Q: What does ωB97M-V/SMD//B3LYP-D4 give for Si-Si bond breaking in SiF$_{2}$-Si by HF$_{2}$⁻/NH$_{4}$⁺ in water, edge site, ten-atom Si cage with H termination, (100)-face cluster model (3 additional explicit water molecules, 1 M preassociated etchant, associative pathway) (remark: this method missed its lab check; no saddle was found, so a constrained structure stands in for it)?
A: The G(TS2) − G(separated reactants) for the Si–Si bond-breaking step at 25 °C is 43.5 kJ/mol.